Q: What does LAK on r²SCAN geometries give for an In atom (bonded to 6 O at 2.14 to 2.33 Å) in amorphous indium zinc oxide with an atomic In:Zn ratio of 2:1 (quenched sample no. 1, free of defects) (remark: such values missed their lab check, which had only other elements; a learned potential made the glass)?
A: The ¹¹⁵In NQCC (C_Q) is -111 MHz.

Q: What does r2SCAN give for an In atom (bonded to 5 O; 3.51 Å from the defect) at an O vacancy holding one H (charge -1; as H on metal; the missing O was bonded to 4 In; nearest metals In at 1.9 Å, In at 2.4 Å, In at 2.7 Å, In at 2.9 Å and In at 3.5 Å) in amorphous In-Ga-Zn oxide (In:Ga:Zn = 2:1:1) (remark: such values missed their lab check, which had only other elements; a learned potential made the glass; it may ionize in a larger cell; metals trap two of the electrons, and in HSE06 such forms are almost never as stable as charge +1)?
A: The ¹¹⁵In NQCC (C_Q) is 206 MHz and the electric-field-gradient (EFG) asymmetry η is 0.39.

Task: estimate the r²SCAN with semicore states result for an In atom (bonded to 6 O at 2.01 to 2.48 Å) in amorphous In-Ga-Zn oxide (In:Ga:Zn = 2:1:2) (defect-free, quenched sample 4) (remark: such values missed their lab check, which had only other elements; a learned potential made the glass).
Answer: ¹¹⁵In NQCC (C_Q) -389 MHz

Task: estimate the HSE06 on r²SCAN geometries result for an In atom (bonded to 5 O; 3.74 Å from the defect) at an O vacancy holding two H (charge +2; as one H on metal and a hydroxyl; the missing O was bonded to 2 In and 1 Ga; nearest metals In at 2.1 Å, In at 2.4 Å, Ga at 2.4 Å, Ga at 3.2 Å and Zn at 3.5 Å) in amorphous In-Ga-Zn-O (In:Ga:Zn = 3:1:2) (remark: such values missed their lab check, which had only other elements; a learned potential made the glass).
Answer: ¹¹⁵In NQCC (C_Q) -390 MHz

Task: estimate the r2SCAN result for an In atom (with a share of the trapped electrons; neighbours O at 2.16, 2.16, 2.16 and 2.25 Å; nearest metal Zn at 2.87 Å; 1.77 Å from the defect) at an O vacancy (charge 0; the missing O was bonded to 2 In and 2 Zn; nearest metals Zn at 1.7 Å, In at 1.8 Å, In at 2.1 Å, Zn at 2.9 Å and Zn at 3.5 Å) in amorphous indium zinc oxide with an atomic In:Zn ratio of 1:2 (remark: such values missed their lab check, which had only other elements; a learned potential made the glass; it may ionize in a larger cell).
Answer: ¹¹⁵In NQCC (C_Q) 158 MHz and electric-field-gradient (EFG) asymmetry η 0.34

Q: What does LAK on r²SCAN geometries give for an In atom (bonded to 6 O at 2.08 to 2.28 Å) in a-InGaZnO4 (low density, 5.53 g/cc) (quenched sample no. 2, free of defects) (remark: such values missed their lab check, which had only other elements; a learned potential made the glass; the sign means little, as η is near 1)?
A: The ¹¹⁵In NQCC (C_Q) is -155 MHz.

Task: estimate the r²SCAN with semicore states result for an In atom (bonded to 6 O at 2.00 to 2.44 Å) in amorphous In-Ga-Zn-O (In:Ga:Zn = 2:2:1) (quenched sample no. 1, free of defects) (remark: such values missed their lab check, which had only other elements; a learned potential made the glass).
Answer: ¹¹⁵In NQCC (C_Q) 234 MHz

Task: estimate the HSE06 on r²SCAN geometries result for an In atom (bonded to 4 O at 2.03 to 2.12 Å) in amorphous In-Ga-Zn-O (In:Ga:Zn = 4:2:3) (quenched sample no. 3, free of defects) (remark: such values missed their lab check, which had only other elements; a learned potential made the glass).
Answer: ¹¹⁵In NQCC (C_Q) 355 MHz

Q: What does r2SCAN give for an In atom (bonded to 5 O; 4.00 Å from the defect) at an O vacancy (charge +2; the missing O was bonded to 3 In; nearest metals In at 2.5 Å, In at 2.9 Å, In at 3.2 Å, In at 3.6 Å and In at 3.8 Å) in amorphous In2O3 (remark: such values missed their lab check, which had only other elements; a learned potential made the glass; includes a lasting rearrangement of the glass; the sign means little, as η is near 1)?
A: The ¹¹⁵In NQCC (C_Q) is -151 MHz and the electric-field-gradient (EFG) asymmetry η is 0.98.

Task: estimate the HSE06 on r²SCAN geometries result for an In atom (bonded to 6 O; 3.75 Å from the defect) at an O vacancy holding two H (charge +2; as one H on metal and a hydroxyl; the missing O was bonded to 1 In and 3 Zn; nearest metals Zn at 2.0 Å, Zn at 2.0 Å, In at 2.1 Å, Zn at 2.4 Å and Zn at 3.6 Å) in amorphous In-Ga-Zn-O (In:Ga:Zn = 1:1:2) (remark: such values missed their lab check, which had only other elements; a learned potential made the glass).
Answer: ¹¹⁵In NQCC (C_Q) -290 MHz

Task: estimate the r2SCAN result for an In atom (bonded to 5 O; 3.82 Å from the defect) at an O vacancy (charge +2; the missing O was bonded to 3 In and 2 Zn; nearest metals In at 2.0 Å, In at 2.4 Å, Zn at 2.5 Å, Zn at 2.7 Å and In at 2.7 Å) in amorphous indium zinc oxide with an atomic In:Zn ratio of 1:1 (remark: such values missed their lab check, which had only other elements; a learned potential made the glass).
Answer: ¹¹⁵In NQCC (C_Q) -442 MHz and electric-field-gradient (EFG) asymmetry η 0.41

Task: estimate the LAK on r²SCAN geometries result for an In atom (bonded to 7 O at 2.10 to 2.59 Å) in amorphous In-Ga-Zn-O (In:Ga:Zn = 5:1:6) (quenched sample no. 2, free of defects) (remark: such values missed their lab check, which had only other elements; a learned potential made the glass).
Answer: ¹¹⁵In NQCC (C_Q) -184 MHz

Q: What does LAK on r²SCAN geometries give for an In atom (bonded to 5 O; to 6 O without the defect; 3.02 Å from the defect) at an O vacancy (charge +2; the missing O was bonded to 2 In and 2 Zn; nearest metals In at 2.0 Å, Zn at 2.3 Å, Zn at 2.3 Å, In at 3.0 Å and Zn at 3.4 Å) in amorphous In-Ga-Zn-O (In:Ga:Zn = 3:1:1) (remark: such values missed their lab check, which had only other elements; a learned potential made the glass; includes a lasting rearrangement of the glass)?
A: The ¹¹⁵In NQCC (C_Q) is -107 MHz.

Q: What does HSE06 on r²SCAN geometries give for an In atom (bonded to 6 O at 2.15 to 2.26 Å) in amorphous In-Ga-Zn-O (In:Ga:Zn = 10:1:1) (quenched sample no. 1, free of defects) (remark: such values missed their lab check, which had only other elements; a learned potential made the glass; the sign means little, as η is near 1)?
A: The ¹¹⁵In NQCC (C_Q) is -119 MHz.

Task: estimate the HSE06 on r²SCAN geometries result for an In atom (bonded to 6 O; to 5 O without the defect; 2.62 Å from the defect) at interstitial H (charge -1; as a hydroxyl; nearest metals Zn at 2.2 Å, Zn at 2.3 Å, In at 2.5 Å, In at 2.6 Å and In at 2.6 Å) in amorphous indium zinc oxide with an atomic In:Zn ratio of 1:3 (remark: such values missed their lab check, which had only other elements; a learned potential made the glass; it may ionize in a larger cell; metals trap two of the electrons, and in HSE06 such forms are almost never as stable as charge +1; includes a lasting rearrangement of the glass).
Answer: ¹¹⁵In NQCC (C_Q) 156 MHz

Task: estimate the r2SCAN result for an In atom (bonded to 5 O; 3.77 Å from the defect) at an O vacancy holding two H (charge +2; as one H on metal and a hydroxyl; the missing O was bonded to 2 In, 1 Ga and 1 Zn; nearest metals In at 1.6 Å, Ga at 2.4 Å, In at 2.5 Å, Zn at 2.8 Å and In at 3.7 Å) in amorphous In-Ga-Zn oxide (In:Ga:Zn = 4:1:1) (remark: such values missed their lab check, which had only other elements; a learned potential made the glass).
Answer: ¹¹⁵In NQCC (C_Q) -229 MHz and electric-field-gradient (EFG) asymmetry η 0.76